Computed values

* CaMg8Pd4 in C2/m: BEEF-vdW electronic DOS in a window of about ±0.4 eV centered on the Fermi energy 0.417 states/eV per atom
* hexagonal Zr₄C₂SbS in P6̄m2, Hf_Zr defect (site 1 of 2), 1 in 16: DFT-PBEsol substitution energy E_sub 0.11 eV
* orthorhombic V₂O₅ (vanadium pentoxide) in Fdd2, Va_O⁰ defect (site 3 of 3), 28-atom cell: MS2 net spin magnetization integrated over the cell 2 μ_B, largest single-site spin moment (m_max) 1.111 μ_B
* Ti4Cu3 in P6/mmm: r2SCAN+SOC cell volume per atom 14.4 Å³/atom
* (100)-oriented tetragonal Pd₂CuAl surface in I4/mmm, 10.0 Å film: r2SCAN+D3(BJ)-ATM electron work function 4.59 eV
* cubic Li₄Cl₃Br in Pm3̄m, v_Li⁰ defect (next to 6 Cl), 32-atom cell, from the pure elements: DFT-PBEsol E_f 4.70 eV
* In2AuCoSb2, (11-20) film, about 9 Å thick (on the ordered crystal's own axes), with Sn for the outermost In: rev-vdW-DF2 electronic DOS in a window of about ±0.2 eV centered on the Fermi energy 0.610 states/eV per atom
* cubic Hf₃Zn₃N in Fd3̄m, In_Hf defect, 1 in 12: DFT-HSE06 substitution energy E_sub 2.24 eV
* MgCd2STe2 in Cm: OFR2 calculated electronic band gap 1.19 eV
* CeRuAsO in P4/nmm: HISS calculated electronic band gap 0.00 eV
* 9R-barium ruthenate, Hf_Ru defect (site 1 of 2), 1 in 6: HISS electronic DOS in a window of about ±0.4 eV centered on the Fermi energy 0.233 states/eV per atom
* (112̄0)-oriented trigonal Ba₂Zn₂O₂SeTe surface in P3m1, 4.2 Å film: DFT-PBEsol CBM depth below vacuum 1.83 eV
* ZrTiNi2Ge2 in P-4m2: PBE0 ΘD (elastic) 479.1 K
* K3Ta2NbO9 in Cmmm, V substituting for Nb, 1 in 4: DFT-HSE06 calculated widest band gap in the vicinity of the Fermi level 2.685 eV, calculated energy separation between the highest filled and lowest empty states 2.685 eV
* Pb3S2Br2 in C2/m, (001) surface, 7.6 Å film: sX-LDA CBM depth below vacuum 4.01 eV
* cubic Au₃Cu in Pm3̄m, Cr_Au defect, 8.33% Cr: DFT (LDA) electronic DOS in a window of about ±0.4 eV centered on the Fermi energy 0.313 states/eV per atom, spin polarization P close to the Fermi level 7.76 %, net spin magnetization integrated over the cell 4.098 μ_B, largest single-site spin moment (m_max) 3.463 μ_B